Simulation summary

Q: What does DFT-r2SCAN give for La<sub>4</sub>Zn<sub>5</sub>P in P-1?
A: The formation energy is -0.65 eV/atom.